Simulation summary

We ran SevenNet-0+D3(BJ) (machine-learned potential) on monoclinic Al₂CaO₄ [#11] and found that its formation energy per atom is -3.17 eV atom⁻¹. Experimentally, Al2CaO4 (P21/c) has a formation enthalpy of -2327 kJ/mol (298 K).